| Compound | Case | Theory | Remark | Result |
|---|---|---|---|---|
| amorphous InGaZnO4 of low density (5.53 g/cm³) | O atom (bonded to 1 In, 1 Ga and 1 Zn at 1.83 to 2.06 Å), defect-free, quenched sample 4 | HSE06 on r²SCAN geometries | such values missed their lab check; a learned potential made the glass | ¹⁷O quadrupolar coupling constant C_Q 6.40 MHz |
| Ru(0001) (clean surface) | (cyclopentadienyl)trimethoxohafnium adsorbed on a full inhibitor layer of acetylacetone (enol) (bound by Hacac → C5H7O2* + ½ H2; 2.5 per nm²), supercell area of 1.57 nm² | transition-state theory on optB88-vdW//r²SCAN+rVV10 | not checked against measurements; with estimated vibrations | Arrhenius parameter E_a of molecular desorption at 250 °C 0.93 eV; lg(k_des/s⁻¹), molecular desorption, T = 150 °C 7.3; lg(k_des/s⁻¹), molecular desorption, T = 250 °C 9.4; lg(k_des/s⁻¹), molecular desorption, T = 350 °C 10.8 |
| amorphous SiO2 with 4.1×10¹⁴ OH/cm² | tetrakis(dimethylamido)hafnium adsorbed on a full inhibitor layer of bis(dimethylamino)dimethylsilane (bound by SiMe2(NMe2)2 + H* → SiC4H12N* + C2H7N; 2.1 per nm²), less one molecule per cell,, in-plane cell area 1.45 nm², pressure of the gas 10 Pa | transition-state theory on ωB97M-V//r²SCAN+rVV10 | not checked against measurements; one patch of a glass that a learned potential made; the reference layer relaxed to a lower form; the slab has a lower form; with estimated vibrations | common logarithm of the fraction of sites occupied by the intact molecule at equilibrium at 250 °C, disregarding reactions -7.6 |
| scission of surface-bound CH2CO into surface-bound CH2 and CO on Mo(321) | - | harmonic transition-state theory on RPBE//rev-vdW-DF2 | - | log10 of the forward rate coefficient in s⁻¹ at 200 °C 5.4; log10 of the forward rate coefficient in s⁻¹ at 300 °C 6.8; log10 of the forward rate coefficient in s⁻¹ at 400 °C 7.8; log10 k_b (s⁻¹ per site, unit coverages) at 300 °C 3.6; reactive sticking coefficient at 300 °C (log10) 0.0 |
| m-hafnium(IV) oxide | nickel dopant on a hafnium site (NiHf), charge +1, spin 1/2, about C1 symmetry, nucleus: O with 3 Hf at 2.04 to 2.17 Å, 2.79 Å from the atom with the most spin | r²SCAN on HSE06 geometries | a lower, rearranged state exists; the ground state is unsure | oxygen-17 quadrupole coupling constant (QCC) 1.08 MHz; local spin population from Voronoi analysis 0.046 electrons |
| otherwise H-terminated Si(001)-2×1 | band of the Ge-Cl stretch of Cl bonded to Ge (one mode per cell) at the reacting site after the step SiH2Cl2(g) → SiH2Cl* + Cl* (at neighbouring atoms of two dimers in one row (bare Ge and bare Ge)), simulation cell of 2.4 nm² | rev-vdW-DF2 | the product may have lower forms | ν̃_harm 364 1/cm |